PBEsol+D3(BJ) run on SrSnO3 (Cmcm, orthorhombic) finished: total-energy difference E − E_Imma = 43.96 meV atom⁻¹
rigid-ion Morse (force field) run on orthorhombic SrZrO3 (Pnma, orthorhombic) finished: total-energy difference E − E_Imma = -3.94 meV atom⁻¹
SevenNet-l3i5 (machine-learned potential) run on MgV2O4 (Cmcm, orthorhombic) finished: total-energy difference E − E_Imma = 46.91 meV atom⁻¹
r2SCAN meta-GGA run on PbHfO3 (I4/mcm, tetragonal) finished: total-energy difference E − E_Imma = 4.83 meV atom⁻¹
DFT (PBE) run on Cd2SnO4 (Fd-3m, cubic) finished: total-energy difference E − E_Imma = 96.88 meV atom⁻¹
DFT (PBE) run on LaAlO3 (I4/mcm, tetragonal) finished: total-energy difference E − E_Imma = 0.54 meV atom⁻¹